B2GP-PLYP-D3(BJ)//ωB97X-D3(BJ) run on gas-phase EI fragmentation pathway Ga(SiCl₃)Cl₂ + e⁻ → Ga(SiCl₃)Cl + Cl⁺ + 2e⁻ (remark: not checked against measurements) finished: thermochemical threshold energy at 0 K = 17.06 eV
CCSD(T)//ωB97X-D3(BJ) run on H-loss channel forming ZnI⁻ in DEA to gaseous ZnHI (remark: not checked against measurements) finished: thermochemical threshold energy at 0 K = 0.95 eV
CCSD(T)//ωB97X-D3(BJ) run on the gas-phase ion-pair formation e⁻ + TeO2(OH)2 → TeO(OH)2⁺ + O⁻ + e⁻ (remark: not checked against measurements) finished: thermochemical threshold energy at 0 K = 11.02 eV
B2GP-PLYP-D3(BJ)//ωB97X-D3(BJ) run on gas-phase dissociative electron attachment e⁻ + Zn(OH)(acac) → Zn(acac) + OH⁻, acac: acetylacetonato (remark: not checked against measurements) finished: thermochemical threshold energy at 0 K = 2.45 eV
PBE0-D3(BJ)//ωB97X-D3(BJ) run on gas-phase dissociative electron attachment e⁻ + AlCl(OSiMe3) → Al(OSiMe3) + Cl⁻ (remark: not checked against measurements) finished: thermochemical threshold energy at 0 K = -0.43 eV
r2SCAN-D4//ωB97X-D3(BJ) run on reaction TeH(SH)(g) + e⁻ → Te(SH)⁺(g) + H⁻(g) + e⁻ (remark: not checked against measurements; a ground state's spin is unsure) finished: thermochemical threshold energy at 0 K = 10.27 eV
B2GP-PLYP-D3(BJ)//ωB97X-D3(BJ) run on gas-phase electron-impact dissociative ionization e + GeH(NH₂) → GeH⁺ + NH₂ + 2e (remark: not checked against measurements) finished: thermochemical threshold energy at 0 K = 11.49 eV
r2SCAN-D4//ωB97X-D3(BJ) run on O-loss channel forming ReOCl₃⁻ in DEA to gaseous ReO₂Cl₃ (remark: not checked against measurements) finished: thermochemical threshold energy at 0 K = 2.57 eV
ωB97M-V//ωB97X-D3(BJ) run on WCl₅⁻ + H₂O⁺ ion-pair channel of gas-phase WCl₅(OH₂) under electron impact (remark: not checked against measurements) finished: thermochemical threshold energy at 0 K = 9.54 eV
ωB97M-V//ωB97X-D3(BJ) run on the gas-phase dissociative electron attachment e⁻ + CH2ClBr → CHClBr⁻ + H (remark: not checked against measurements) finished: thermochemical threshold energy at 0 K = 2.55 eV
ωB97M-V//ωB97X-D3(BJ) run on the gas-phase dissociative ionization e⁻ + InI → In + I⁺ + 2 e⁻ (remark: not checked against measurements) finished: thermochemical threshold energy at 0 K = 13.44 eV
ωB97M-V//ωB97X-D3(BJ) run on gas-phase DEA channel InBr₃(py) + e⁻ → Br⁻ + InBr₂(py), py: pyridine (remark: not checked against measurements) finished: thermochemical threshold energy at 0 K = 0.21 eV
PBE0-D3(BJ)//ωB97X-D3(BJ) run on gas-phase dissociative ionization e⁻ + BMe(NMe2) → BMe + NMe2⁺ + 2 e⁻ (remark: not checked against measurements; a ground state's spin is unsure; the ion is taken intact, though it has a lower isomer) finished: thermochemical threshold energy at 0 K = 13.02 eV
B2GP-PLYP-D3(BJ)//ωB97X-D3(BJ) run on the gas-phase ion-pair formation e⁻ + Rh(OMe)2 → Rh(OMe)⁺ (rearranged) + OCH3⁻ + e⁻ (remark: not checked against measurements) finished: thermochemical threshold energy at 0 K = 8.58 eV
r2SCAN-D4//ωB97X-D3(BJ) run on gas-phase DEA pathway of YCl₃(C₂H₄) with YCl₃⁻ as the ionic fragment and C₂H₄ as the neutral fragment (remark: not checked against measurements) finished: thermochemical threshold energy at 0 K = -0.78 eV
PBE0-D3(BJ)//ωB97X-D3(BJ) run on the gas-phase dissociative ionization e⁻ + SrCp2 → SrCp⁺ + Cp + 2 e⁻ (remark: not checked against measurements) finished: thermochemical threshold energy at 0 K = 8.57 eV